{"compound": "hexagonal MgZnIn intermetallic", "space_group": "#189", "method": "revTPSS", "formation energy from the elements [eV/atom]": -0.04}
{"compound": "orthorhombic SrZnO2 (strontium zinc oxide)", "space_group": "#63", "method": "DFT (r2SCAN)", "formation energy from the elements [eV/atom]": -2.35}
{"compound": "In5GaAs6", "space_group": "C222", "method": "DFT (r2SCAN)", "formation energy from the elements [eV/atom]": -0.39}
{"compound": "CaTi2Cu3", "space_group": "P4/mmm", "method": "DFT (r2SCAN)", "remark": "doubtful", "formation energy from the elements [eV/atom]": -0.03}
{"compound": "tetragonal TiCo3Al2 intermetallic", "space_group": "#123", "method": "DFT (LDA)", "remark": "doubtful: it includes the strain energy of another functional's geometry", "formation energy from the elements [eV/atom]": -0.57}
{"compound": "tetragonal Hf3TiCN3", "space_group": "#123", "method": "r2SCAN+D3(BJ)-ATM+SOC", "formation energy from the elements [eV/atom]": -1.76}
{"compound": "K2PtS2", "space_group": "Cmc21", "method": "r2SCAN+D3(BJ)-ATM+SOC", "formation energy from the elements [eV/atom]": -1.15}
{"compound": "trigonal BaTiTa2O8 (barium titanium tantalum oxide)", "space_group": "#164", "method": "DFT-PBEsol", "formation energy from the elements [eV/atom]": -2.92}
{"compound": "tetragonal Ga3P2As", "space_group": "#119", "method": "SCAN+rVV10", "formation energy from the elements [eV/atom]": -0.41}
{"compound": "tetragonal MgV2Rh3 intermetallic", "space_group": "#123", "method": "DFT-PBEsol", "formation energy from the elements [eV/atom]": -0.40}
{"compound": "cubic Ti3As4 (titanium arsenide)", "space_group": "#220", "method": "PET-OMat-S (machine-learned potential)", "formation energy from the elements [eV/atom]": -0.60}
{"compound": "tetragonal Pt5AgP (platinum silver phosphide)", "space_group": "#123", "method": "MACE-MPA-0 (machine-learned potential)", "formation energy from the elements [eV/atom]": -0.20}
{"compound": "NaBi2", "space_group": "Fd-3m", "method": "DFT-PBEsol", "remark": "doubtful", "formation energy from the elements [eV/atom]": -0.14}
{"compound": "tetragonal TaNb3W2Mo2 intermetallic", "space_group": "#107", "method": "DFT (LDA)", "remark": "doubtful: it includes the strain energy of another functional's geometry", "formation energy from the elements [eV/atom]": -0.08}
{"compound": "CuSc2O", "space_group": "R3m", "method": "DFT (LDA)", "remark": "doubtful: it includes the strain energy of another functional's geometry", "formation energy from the elements [eV/atom]": -1.63}
{"compound": "monoclinic InGa3S4Te2", "space_group": "#8", "method": "DFT (r2SCAN)", "formation energy from the elements [eV/atom]": -0.70}
{"compound": "rhombohedral MgLaPtAu intermetallic", "space_group": "#160", "method": "N12", "formation energy from the elements [eV/atom]": -0.77}
{"compound": "β-Bi2Pd", "method": "r2SCAN-L", "formation energy from the elements [eV/atom]": -0.15}
{"compound": "Mg3HgO4", "space_group": "Cmmm", "method": "DFT (r2SCAN)", "formation energy from the elements [eV/atom]": -2.20}
{"compound": "trigonal SrRuIrSe6 (strontium ruthenium iridium selenide)", "space_group": "#149", "method": "WC", "remark": "doubtful: it includes the strain energy of another functional's geometry", "formation energy from the elements [eV/atom]": -0.49}
{"compound": "rhombohedral Ba4N2HI", "space_group": "#166", "method": "r2SCAN+D3(BJ)-ATM", "formation energy from the elements [eV/atom]": -1.05}
{"compound": "orthorhombic W3TiSe4Te4", "space_group": "#25", "method": "rVV10", "formation energy from the elements [eV/atom]": -0.32}
{"compound": "hexagonal La3CdAl3Ge2 (lanthanum cadmium aluminum germanide)", "space_group": "#189", "method": "DFT (r2SCAN)", "formation energy from the elements [eV/atom]": -0.60}
{"compound": "rhombohedral BaIr2Ni intermetallic", "space_group": "#160", "method": "hybrid DFT (HSE06)", "formation energy from the elements [eV/atom]": -0.09}
{"compound": "triclinic MgAgGaSe2S", "space_group": "#1", "method": "hybrid DFT (HSE06)", "formation energy from the elements [eV/atom]": -0.87}
{"compound": "cubic BaCaScTaO6", "space_group": "#216", "method": "DFT-PBEsol", "formation energy from the elements [eV/atom]": -3.22}
{"compound": "monoclinic NbAl5 intermetallic", "space_group": "#8", "method": "SevenNet-l3i5 (machine-learned potential)", "formation energy from the elements [eV/atom]": -0.19}
{"compound": "tetragonal CuZn2AlSe4 (copper zinc aluminum selenide)", "space_group": "#121", "method": "DFT-PBEsol", "formation energy from the elements [eV/atom]": -0.63}
{"compound": "rhombohedral CaHgI2 (calcium mercury iodide)", "space_group": "#166", "method": "PET-OMat-S (machine-learned potential)", "formation energy from the elements [eV/atom]": -1.31}
{"compound": "tetragonal Ti2WAl intermetallic", "space_group": "#123", "method": "MS2", "remark": "doubtful: it includes the strain energy of another functional's geometry", "formation energy from the elements [eV/atom]": -0.26}
{"compound": "HfGe2TiO8", "space_group": "Cmm2", "method": "DFT (r2SCAN)", "formation energy from the elements [eV/atom]": -2.68}
{"compound": "monoclinic Ag2CdGeTeSe3", "space_group": "#8", "method": "MS0", "formation energy from the elements [eV/atom]": -0.25}